formula  symmetry  case  functional  remark  result
Zn₃(AsO₄)₂  P2₁/c  -  r2SCAN  -  enthalpy of formation -1.52 eV/atom
Si  -  Ca migration by the interstitial mechanism, diamond-cubic, charge +2  RPA+ on HSE06's orbitals  -  3D migration barrier 1.66 eV
BaNdGaO₄  P2₁2₁2₁  neodymium vacancy  HSE06  4f levels left out  (3+/2+) thermodynamic transition level above the valence band edge 0.62 eV; (3+/2+) thermodynamic transition level below the conduction band edge 4.85 eV
ordered ZnSn₀.₅Si₀.₅As₂ (101)  I4̄2m  top layer a half layer of Sn, then As, from the bulk band edges  r2SCAN  -  electron affinity χ 4.31 eV
ordered In₁.₅Al₀.₅O₃ (112̄0)  R3̄  top layer a half layer of O, then In and 2 O, from the bulk band edges  r2SCAN  -  electron affinity χ 4.32 eV
Zr₅CuSn₃  P6₃/mcm  Cu–Sn antisite pair, charge: 0  r2SCAN  -  swap energy ΔE_swap for two nearby atoms 1.47 eV
SrCeBr₆  C2/c  -  r²SCAN+rVV10  -  monolayer thickness excluding van der Waals radii 3.21 angstrom; basal spacing of the crystal 6.22 angstrom; closest interlayer contact distance 3.82 angstrom
Gd0.5La1.5CuO4  I4/mmm  random alloy  HSE06  -  calculated VBM–CBM gap 2.29 eV
monoclinic HfO2  P21/c  Sc on Hf's site next to Ti on Hf's site  PBE0  the host may rearrange around Sc_Hf–Ti_Hf(+1)  E_bind (energy cost of separating the pair) for Sc_Hf⁰ + Ti_Hf⁺ ⇌ (Sc_Hf-Ti_Hf)⁺ 0.11 eV
Sn(SeO₃)₂  P2₁/c  interstitial oxygen  HSE06  -  (2+/0) thermodynamic transition level above the valence band edge 0.28 eV; (2+/0) thermodynamic transition level below the conduction band edge 4.67 eV; (0/2−) thermodynamic transition level above the valence band edge 3.62 eV; (0/2−) thermodynamic transition level below the conduction band edge 1.33 eV
Ba2CoSi2O7  P-421m  neutral Ba vacancy, Ba-rich  r²SCAN+U  -  change in total magnetization 0.0 μB
Ni₀.₂₅Ca₀.₇₅Nb₂O₆  Pbcn  substitutionally disordered alloy  r²SCAN+U  -  average volume per atom 12.3 Å^3/atom
RbGaCr₂O₈  C2/m  oxygen vacancy, chemical potentials from equilibrium with the compound's decomposition products, position 8j, (x, y, z) = (0.02, 0.25, 0.33)  r²SCAN with HSE06 band edges  further charges may be stable  defect formation energy at the valence band maximum (q = +2) -1.92 eV; defect formation energy at the valence band maximum (q = +1) -0.07 eV; defect formation energy at the valence band maximum (q = 0) 3.48 eV
GaAs  -  copper substituting for gallium complexed with tin substituting for gallium  HSE06  -  (0/−) thermodynamic transition level above the valence band edge 0.26 eV; (0/−) thermodynamic transition level below the conduction band edge 1.09 eV
Mg₃Au₂Sn (101)  P4/mmm  top layer Au, then Mg  r2SCAN  -  vertical relaxation of surface gold (negative towards the centre of the slab) -0.15 angstrom
SiSe₂  P2₁/c  arsenic substituting for silicon, Wyckoff position 4e at (0.36, 0.2, 0.36)  HSE06  -  (+/0) thermodynamic transition level above the valence band edge 1.25 eV; (+/0) thermodynamic transition level below the conduction band edge 2.00 eV; (0/−) thermodynamic transition level above the valence band edge 1.68 eV; (0/−) thermodynamic transition level below the conduction band edge 1.57 eV